When Ba4 F1 Ge4 H5 Pd2 Rh2 Sr1 in Imm2 is calculated with DFT-r2SCAN, the middle plasma frequency divided by the lowest is 10.2. We ran DFT-r2SCAN on Tm11S14 in Cm and found that its middle plasma frequency divided by the lowest is 8.8.